Simulation summary

crystal	system	functional	remark	initial-state ⟨ΔEB⟩ of Mo 3d referenced to the mean line inside the electrode [eV]	minimum Mo 3d initial-state CLS with respect to the average line position in the electrode interior [eV]	highest Mo 3d binding energy shift in the initial-state approximation, relative to the average binding energy in the electrode interior [eV]
Mo(110)/a-SiO2/Mo(110) MIM structure with 1.8 added oxygen atoms per nm²	model's 3 Mo atoms bonded to ten Mo and one Si in the electrode in a stack	PBEsol on r²SCAN geometries	atoms' shifts narrowly missed their lab check; one small model of the interface; the stack has a lower, rebuilt form	-0.28	-0.37	-0.20
amorphous Al2O3 between Mo(110) electrodes with 6.2 more O per nm²	model's 4 Mo atoms bonded to seven Mo and two O in the electrode in a stack	PBEsol on r²SCAN geometries	atoms' shifts narrowly missed their lab check; one small model of the interface; the stack has a lower, rebuilt form	0.25	0.13	0.35